First-principles data

DFT-PBEsol run on YFeB (P4/nmm), (001)-plane biaxial strain: +3% (remark: doubtful) finished: shortest Y–neighbor distance in the first coordination shell = 2.813 angstrom, distance from yttrium to the furthest atom in its first coordination sphere = 2.869 angstrom
DFT (r2SCAN) run on Y2ZnSnO6 (C2/m) finished: shortest Y–neighbor distance in the first coordination shell = 2.188 angstrom, distance from yttrium to the furthest atom in its first coordination sphere = 2.314 angstrom
DFT (r2SCAN) run on Y6Ag4AlGa (C2/m) finished: shortest Y–neighbor distance in the first coordination shell = 3.052 angstrom, distance from yttrium to the furthest atom in its first coordination sphere = 3.690 angstrom